First-principles data

B3LYP-D4/C-PCM with no outer waters predicts that [Ge(OH)5]- (solvent: water) (trigonal bipyramidal, singlet) has a highest ν_harm of 3813 cm⁻¹.

B3LYP-D4/C-PCM with no outer waters predicts that the [MoF(OH)3(H2O)2] species in an aqueous medium (distorted octahedral, triplet) has a highest ν_harm of 3827 cm⁻¹.

B3LYP-D4/C-PCM with no outer waters predicts that aqueous [Ru(C6H4O2)(H2O)4]⁺ (octahedral, doublet, ligand bound by 2 phenolic O; ligand, in any protonation state: catecholate) has a highest ν_harm of 3803 cm⁻¹.

B3LYP-D4/C-PCM with no outer waters predicts that Sr(NO3)(H2O)8⁺ (aq) (capped square antiprismatic, singlet, ligand bound by 1 O; ligand, in any protonation state: nitrate) has a highest ν_harm of 3850 cm⁻¹.

B3LYP-D4/C-PCM with no outer waters predicts that aqueous [WO(HO2)(O2)2(H2O)]⁻ (distorted pentagonal bipyramidal, singlet, ligand bound by 5 O, protonated at O; ligand, in any protonation state: peroxide) (remark: a structure keeps a stray imaginary mode) has a highest ν_harm of 3829 cm⁻¹.

B3LYP-D4/C-PCM with no outer waters gives Hg(C5H7O2)(H2O)⁺ (aq) (linear, singlet, ligand bound by 1 C; ligand, in any protonation state: acetylacetonate) a highest ν_harm of 3762 cm⁻¹.

B3LYP-D4/C-PCM with no outer waters gives [NbOF3(OH)(H2O)]- (solvent: water) (distorted octahedral, singlet) a highest ν_harm of 3831 cm⁻¹.

B3LYP-D4/C-PCM with no outer waters predicts that the singly charged CH2N5 anion in the aqueous phase (singlet; ligand, in any protonation state: 5-aminotetrazolate) has a highest ν_harm of 3639 cm⁻¹.

B3LYP-D4/C-PCM with no outer waters predicts that the dication [Co(C2H3N3)2(H2O)4]²⁺ in water (octahedral, quartet, ligand bound by 2 ring N, protonated at ring N ×2; ligand, in any protonation state: 1,2,4-triazole) has a highest ν_harm of 3832 cm⁻¹.

B3LYP-D4/C-PCM with no outer waters gives Zn(C2H7NO)(OH)(H2O)⁺ (aq) (distorted tetrahedral, singlet, ligand bound by 1 alcohol OH and 1 amine N, protonated at coordinated alcohol O; ligand, in any protonation state: ethanolamine) a highest ν_harm of 3811 cm⁻¹.

B3LYP-D4/C-PCM with no outer waters gives Al(C2H4NO2)(OH)(H2O)3⁺ (aq) (octahedral, singlet, ligand bound by 1 amine N and 1 carboxyl O; ligand, in any protonation state: glycinate) a highest ν_harm of 3848 cm⁻¹.

B3LYP-D4/C-PCM with no outer waters predicts that the [Ta(C6H6O7)(OH)3(H2O)] species in an aqueous medium (distorted octahedral, singlet, ligand bound by 1 alcohol O and 1 carboxyl O, protonated at carboxyl O ×2; ligand, in any protonation state: citrate) has a highest ν_harm of 3823 cm⁻¹.

B3LYP-D4/C-PCM with no outer waters gives the [ZrBr(OH)3(H2O)2] species in an aqueous medium (distorted octahedral, singlet) a highest ν_harm of 3845 cm⁻¹.

B3LYP-D4/C-PCM with no outer waters predicts that aqueous [Co(C5H7O2)(OH)(H2O)2] (trigonal bipyramidal, quartet, ligand bound by 2 carbonyl O; ligand, in any protonation state: acetylacetonate) has a highest ν_harm of 3833 cm⁻¹.

B3LYP-D4/C-PCM with no outer waters gives aqueous [MoO2(C2HO4)2(H2O)2] (distorted octahedral, singlet, ligand bound by 2 carboxyl O, protonated at carboxyl O ×2; ligand, in any protonation state: oxalate) a highest ν_harm of 3824 cm⁻¹.

B3LYP-D4/C-PCM with no outer waters predicts that the dication [Ti(C6H5O2)(OH)(H2O)4]²⁺ in water (octahedral, singlet, ligand bound by 1 phenolic O, protonated at phenolic O; ligand, in any protonation state: catecholate) has a highest ν_harm of 3805 cm⁻¹.